Formula & Symmetry & Theory & ⟨ε_2^inter⟩ (800–2500 nm) \\
\hline
tetragonal ZrNi2Ge2 & P4/nmm, no. 129 & r²SCAN & 29 \\
TbGa2 & P6/mmm & r²SCAN & 10 \\
Sr4PdPt & I41/amd & r²SCAN & 29 \\
Sc8AsTe4Se3 & R-3m & r²SCAN & 15 \\
orthorhombic Ti3CSb & Cmcm, no. 63 & r²SCAN & 34 \\
orthorhombic La3Mg4Si4 & Immm, no. 71 & r²SCAN & 21 \\
Hf2ZrPt9 & P4/mmm & r²SCAN & 9.4 \\
tetragonal Ba2AgAu4Si3 & P-4m2, no. 115 & r²SCAN & 26 \\
Ti4BiSb & I4mm & r²SCAN & 37 \\
hexagonal LuAgSn & P-62m, no. 189 & r²SCAN & 20 \\
tetragonal BaRhSi3 & I4mm, no. 107 & r²SCAN & 50 \\
cubic ZnF3 & Pm-3m, no. 221 & r²SCAN & 8.8 \\